Computed values

Q: What does HSE give for Zn₂SSe (P-4m2, No. 115)?
A: The calculated smallest direct gap is 2.841 eV.

Q: What does PBEsol+D3(BJ) give for Na4Cl3Br (I4/mmm) (+1.5% biaxial strain in the (100) plane, other dimensions held)?
A: The calculated smallest direct gap is 4.419 eV.